{"compound": "silicon-I", "system": "substitutional gallium, charge -1, no free-carrier scattering, 1e20 defects/cm³", "method": "r2SCAN + T-matrix and Boltzmann transport", "remark": "this method missed its lab check on dopants that give free carriers", "⟨τ_ph-def⁻¹⟩ at 1 THz [ns⁻¹]": 0.075, "⟨τ_ph-def⁻¹⟩ at 1.5 THz [ns⁻¹]": 0.50, "⟨τ_ph-def⁻¹⟩ at 2 THz [ns⁻¹]": 2.5, "⟨τ_ph-def⁻¹⟩ at 3 THz [ns⁻¹]": 120, "⟨τ_ph-def⁻¹⟩ at 4 THz [ns⁻¹]": 100, "⟨τ_ph-def⁻¹⟩ at 6 THz [ns⁻¹]": 64}
{"compound": "TMS-functionalized α-cristobalite SiO2(101) with 2.4 O-TMS and 2.4 OH per nm²", "system": "O atom (in O3; bonded to O, and to C of the surface; accepting an H bond from O) of reacted O3 (turned into CH3O3 (with CH3 from the slab, on Si)), coverage 0.61 per nm²", "method": "r2SCAN+rVV10", "remark": "one of several forms of this termination; other products may be lower", "d(O–O) [Å]": 1.41, "r(O_ads–C_surf) [Å]": 1.43, "H···A contact length of the accepted hydrogen bond (D = O) [Å]": 2.04, "vertical position with respect to the top non-H surface atom prior to adsorption [Å]": -1.0}
{"compound": "reaction of [Hf(C2O4)(OH)2(H2O)3] with C2H2O4 in water to give [Hf(C2O4)2(H2O)4] and H2O", "system": "ligand, in any protonation state: oxalate", "method": "r2SCAN-D4/SMD//B3LYP-D4 with 12 explicit outer waters", "remark": "not checked against measurements, and ωB97M-V/SMD's mean absolute error on binding constants is 1.8 log units", "log K_eq at 25 °C": 10.8}
{"compound": "the aqueous oxidation of the Si-H bond of Si(OSiH3)(SiH3)(OH)-H (a cluster model of silicon with oxygen) by HO2⁻", "system": "3 further explicit waters, etchant at 1 mol/L, multistep oxidation", "method": "LC-ωPBE-D3(BJ)/SMD//B3LYP-D4", "remark": "this method missed its lab check", "Gibbs free energy of activation ΔG‡ at 25 °C for the greatest climb from the reactants or any previously reached minimum [kJ mol⁻¹]": 80.2, "decadic logarithm of the Eyring–Polanyi rate per bond in s⁻¹ at 25 °C with etchant at 1 mol dm⁻³": -1.3}
{"compound": "zirconium diboride (ZrB2)", "space_group": "P6/mmm", "system": "AlB2-type structure, in shear on (11-22) along [-1-123], other stresses relaxed", "method": "RPBE", "shear stress based on instantaneous area at a shear strain γ of 42% [GPa]": 36.3}
{"compound": "low-density amorphous structure of InGaZnO4 at 5.53 grams per cubic centimetre", "system": "Zn atom (neighbours O at 1.89 and 1.98 Å; H at 1.69 and 1.73 Å; nearest metal Zn at 2.95 Å; 1.69 Å from the defect) at an O vacancy holding two H (charge 0; as two H on metals; the missing O was bonded to 1 Ga and 2 Zn; nearest metals Zn at 1.7 Å, Ga at 2.2 Å, Zn at 2.6 Å, Zn at 3.3 Å and Ga at 3.7 Å)", "method": "r2SCAN ΔSCF", "remark": "not checked against measurements; a learned potential made the glass; includes a lasting rearrangement of the glass", "Zn 2p core-level binding energy shift relative to the Zn average in the defect-free film [eV]": 0.08}
{"compound": "wurtzite gallium(III) nitride", "system": "technetium substituting for gallium, net spin 2 μB at charge +2 and 1 μB at charge +1", "method": "HISS", "remark": "this method missed its lab check", "(2+/+) defect level above the top of the valence band [eV]": 1.68, "(2+/+) defect level below the bottom of the conduction band [eV]": 2.38}
{"compound": "indium gallium oxide (amorphous, 2 In per 1 Ga)", "system": "O atom (bonded to 2 In and 1 Ga; 3.17 Å from the defect) at an O vacancy holding one H (charge +1; as H on metal; the missing O was bonded to 2 In and 1 Ga; nearest metals Ga at 1.9 Å, In at 2.0 Å, In at 2.1 Å, Ga at 3.4 Å and In at 3.6 Å)", "method": "LAK on r2SCAN geometries", "remark": "such values missed their lab check; a learned potential made the glass", "¹⁷O quadrupole coupling constant (C_Q) [MHz]": 3.77}
{"compound": "wurtzite AlN alloyed with B and Y at 12.5% and 12.5% of the cation sites, respectively", "system": "stress-free, one quasi-random Al36B6Y6N48 cell, single domain", "method": "DFT (r2SCAN)", "remark": "the same calculation in r2SCAN+rVV10 missed its lab check", "piezoelectric coefficient d33 [pm/V]": 9.2, "piezoelectric coefficient d31 [pm/V]": -4.0, "piezoelectric coefficient d15 [pm/V]": -4.7, "piezoelectric strain coefficient d33,f of a laterally clamped film, along c [pm/V]": 5.77}
{"compound": "hydroxylated α-Al2O3(0001) slab carrying 15.3 bridging OH groups per square nanometer of surface", "system": "Cl atom (bonded to Mo; one of 3 alike) of intact adsorbed MoOCl4, coverage 0.73 per nm²", "method": "r2SCAN ΔSCF on r2SCAN+rVV10 geometries", "remark": "its lab check passed, but had no case like this; a bond of the surface opens; less sure, as electrons probably drifted into a level that the hole pulls down; a charge-transfer final state, so the main line may lie higher", "Cl 2p3/2 XPS binding energy referred to the vacuum level of the surface before adsorption and calibrated to a single measured peak [eV]": 202.71}
{"compound": "Nb at the Σ7 (321)[-111] symmetric tilt grain boundary in bcc Mo", "system": "one solute atom per 0.93 nm²", "method": "RPBE", "remark": "only its sign in r2SCAN was checked against measurements", "ΔW_sep per solute atom (Rice-Wang), solute at the most stable site of either fracture surface, negative for embrittlement [eV]": 0.14}
{"compound": "process e⁻ + C4H2 → CHCC + CH⁻ (dissociative attachment, gas phase)", "system": "parent molecule: butadiyne", "method": "PBE0-D3(BJ)//ωB97X-D3(BJ)", "remark": "not checked against measurements", "thermochemical threshold E_th(0 K) [eV]": 7.46}
{"compound": "amorphous 4:2:3 indium-gallium-zinc oxide", "system": "O atom (bonded to 3 In and 1 Zn; 3.27 Å from the defect) at interstitial H (charge +1; as a hydroxyl; nearest metals Zn at 2.4 Å, In at 2.5 Å, Zn at 2.5 Å, In at 2.6 Å and In at 2.6 Å)", "method": "LAK on r2SCAN geometries", "remark": "such values missed their lab check; a learned potential made the glass", "¹⁷O quadrupole coupling constant (C_Q) [MHz]": 2.51}
{"compound": "amorphous HfO2 surface bearing 6.7 OH groups per nm²", "system": "reaction O-[C4H12NSi]* + Hf(OtBu)4 → O-Hf(OtBu)3* + [C4H12NSi]OtBu (Hf(OtBu)4 = tetrakis(tert-butoxo)hafnium) at a full inhibitor layer of bis(dimethylamino)dimethylsilane (bound by SiMe2(NMe2)2 + H* → SiC4H12N* + C2H7N; 1.7 per nm²), less one molecule per cell,, 1.19 nm² cell", "method": "optB88-vdW//r2SCAN+rVV10", "remark": "not checked against measurements; from a constrained structure, not a true saddle; one patch of a glass that a learned potential made", "energy of the transition state with respect to the separated reactants [eV]": -0.38}
{"compound": "beta-Ga2O3", "space_group": "C2/m", "system": "octahedral Ga site", "method": "DFT-PBEsol", "smallest eigenvalue of the on-site force-constant matrix of Ga [eV/Å²]": 12.6, "on-site force constant of Ga along the intermediate principal axis [eV/Å²]": 16.7, "on-site IFC of Ga (stiffest axis) [eV/Å²]": 18.4}
{"compound": "the gas-phase dissociative electron attachment e⁻ + RuMe(CO)2 → Ru(CO)2 + CH3⁻", "method": "PBE0-D3(BJ)//ωB97X-D3(BJ)", "remark": "not checked against measurements", "thermochemical threshold E_th(0 K) [eV]": 2.31}
{"compound": "gas-phase reaction AlCl3 + HF → AlFCl2 + HCl", "method": "CCSD(T)//PBE0-D3(BJ)", "enthalpy change of the reaction at 298 K [kJ mol⁻¹]": -25.7}
{"compound": "Al(CH3)BrCl* → Al(CH3)Cl* + Br* step on the Al-terminated γ-TiAl(110) slab", "method": "harmonic transition-state theory on optB88-vdW//rev-vdW-DF2", "remark": "the same calculation in rev-vdW-DF2 missed its lab check on barriers", "log10 k_fwd (s⁻¹) at 200 °C": 11.1, "log10 k_fwd (s⁻¹) at 300 °C": 11.4, "log10 k_fwd (s⁻¹) at 400 °C": 11.5, "log10 of the reverse rate coefficient in s⁻¹ per surface site at 300 °C, for unit coverages of the reacting species": 12.1, "log10 of the reactive sticking probability at 300 °C": 0.0}
{"compound": "α-PbO2-structured TiO2 with 2 Nd replacing Ti and 1 vacant O site for every 8 formula units", "system": "lowest arrangement found, stress-free", "method": "r2SCAN+rVV10", "remark": "this method missed its lab check; the rutile cell is partly reconstructed; the α-PbO2-type cell is probably only metastable; the α-PbO2-type cell is partly reconstructed; these methods wrongly put other TiO2 phases below rutile; the α-PbO2-type cell's phonons weren't tested", "E − E_rutile [meV per formula unit]": -195.9}
{"compound": "pseudomorphic Cu on Au(110)", "system": "3 monolayers", "method": "r2SCAN+rVV10", "remark": "two layers have merged into one denser, buckled layer", "electron work function [eV]": 4.67, "closest film–substrate contact to Au, first film layer [Å]": 2.56, "mean Bader charge per first-layer atom [e]": 0.22, "size of the outermost atomic layer's Hirshfeld spin moment, per atom [μB]": 0.00, "top-layer d-band centroid relative to the Fermi energy [eV]": -2.24}
{"compound": "free-standing 2H-WSe2 monolayer with an Cr interstitial inside the layer", "method": "hybrid DFT (HSE06)", "remark": "the same atoms are lower as another defect; not checked against measurements", "binding energy of the free neutral atom to the sheet (positive if bound) [eV]": -1.69}
{"compound": "Hf2Si2O5N2 in the amorphous state", "system": "reaction Hf-N + H2O → Hf-OH + H-N of one molecule with one Hf-N bond, at one 2.17 Å bond picked as typical, with the attacked Hf bonded to 3 N and 5 O, and the leaving N to 1 Si and 3 Hf at angles of 90°, 109° and 125° to the bond", "method": "PBE0-D3(BJ) on r2SCAN+rVV10 geometries", "remark": "a learned potential made the glass; the attacked bond doesn't fully break; a higher saddle may lie on the way", "calculated gamma-point energy gap of the simulation cell at the TS geometry [eV]": 5.02}
{"compound": "gas-phase reaction MoO2Br2 + SiH(NH2)3 → MoH(O)(OSi(NH2)3)Br2", "system": "second reactant: a molecular model of a hydride on nitride; surface modeled: silicon nitride", "method": "ωB97X-D3(BJ)", "Hirshfeld charge q_Mo in reactant 1 [e]": 0.83, "Si–H bond length (reacting bond, second reactant) [Å]": 1.49, "Mayer bond order of the reacting Si-H bond in the second reactant": 0.95, "Hirshfeld charge on Si in the second reactant [e]": 0.42}
{"compound": "gas-phase dissociative ionization e⁻ + B(allyl)Me2 → B(allyl)Me + CH3⁺ + 2 e⁻", "method": "ωB97M-V//ωB97X-D3(BJ)", "remark": "not checked against measurements", "thermochemical threshold E_th(0 K) [eV]": 13.39}